DFT results

Crystal  System  Functional  Remark  Result
hydroxylated α-cristobalite SiO<sub>2</sub>(101) (single silanols, 4.9 OH/nm²)  band of the Hf-Cl stretch of Cl bonded to Hf (mixed with the torsion of OH bonded to Si; one mode per cell) at the reacting site after the step O-HfCl3* + O → O-HfOCl2* + Cl (earlier: HfCl4 binds at O-H and loses Cl as HCl), 1.6 nm² surface cell  DFT-PBEsol  the product may have lower forms  mean length of the stretching bonds 2.371 Å
H/Si(100)-(2×1) at 1 ML coverage (one H on each dimerized Si)  band of the Si-N stretch of N bonded to two C and Si (mixed with the N-C stretch of CH3 bonded to N; N-C stretch of CH2 bonded to C and N; one mode per cell) at the reacting site after the step Si-H* + Hf(NEtMe)4 → Si-NEtMe* + HfH(NEtMe)3, 1.2 nm² surface cell  rev-vdW-DF2  the product may have lower forms  mean length of the stretching bonds 1.745 Å
aminated monoclinic HfO<sub>2</sub>(001) with surface densities of 3.8 bridging NH<sub>2</sub>/nm² and 3.8 bridging OH/nm²  band of the N-H stretch of NH bonded to three Hf (one mode per cell) at the reacting site after the step N-H* + HfCl4 → N-HfCl3* + HCl, 1.1 nm² surface cell  r2SCAN+rVV10  the product may have lower forms  mean length of the stretching bonds 1.016 Å; Cartesian force constant between the bond's two atoms (along the bond) 41.0 eV/Å²
hydroxylated α-Al<sub>2</sub>O<sub>3</sub>(0001) surface with 15.3 bridging OH groups per nm²  band of the symmetric Hf-O stretch of O bonded to two Al and Hf (mixed with the skeletal bend at Al bonded to six O; symmetric Al-O stretch of O bonded to two Al and Hf; one mode per cell) at the reacting site after the step O-H* + (O)2HfCl2* → (O)3HfCl* + HCl (earlier: HfCl4 binds at O-H and loses Cl as HCl, then the grafted group loses Cl as HCl to another O-H), 1.4 nm² surface cell  rev-vdW-DF2  the product may have lower forms  mean length of the stretching bonds 1.918 Å
amorphous InGaZnO<sub>4</sub> surface with 6.9 OH groups per nm²  band of the N-H stretch of hydrogen-bonded NH bonded to C and Si (one mode per cell) at the reacting site before the step O-SiH2(NHtBu)* + H2O → O-SiH2(OH)* + tBuNH2 (earlier: SiH2(NHtBu)2 binds at O-H and loses NHtBu as tBuNH2), 1.2 nm² surface cell  r2SCAN+rVV10  one small patch, and a learned potential made the glass  mean length of the stretching bonds 1.025 Å; Cartesian force constant between the bond's two atoms (along the bond) 36.6 eV/Å²; hydrogen-bond length from H to O 2.00 Å
bare Ru(0001)  band of the C-H stretch of CH3 bonded to N (the 7th highest in wavenumber of 7 such; one mode per cell) at the reacting site after the step Ta(NMe2)5 → Ta(NMe2)4* + NMe2*, 1.0 nm² cell  DFT-PBEsol  another conformer than in r2SCAN+rVV10; the product may have lower forms  mean length of the stretching bonds 1.155 Å